1. N on O's site in amorphous InGaZnO4, at an O site originally bonded to Ga at 2.02 Å, In at 2.11 Å, In at 2.16 Å, In at 2.29 Å: hybrid DFT (HSE06) (remark: a learned potential made the glass; not checked against measurements, and a related check on crystals missed; a single hole may be bound too weakly; one site in one model; includes a lasting rearrangement of the glass) charge-state transition level (+1/0) under the CBM 0.74 eV, charge-state transition level (+1/0) referenced to the VBM 1.91 eV